{"compound": "Te-substituted 3C-SiC (F-43m) at a doping level of 3.0×10²¹ atoms/cm³ (6.25% of Si lattice positions)", "system": "neutral dopants in a periodic supercell, undoped r2SCAN lattice parameters, without SOC", "method": "LAK on r²SCAN geometries", "remark": "not checked against measurements", "E_F − E_C (undoped host with the same number of electrons in jellium) [eV]": 1.415}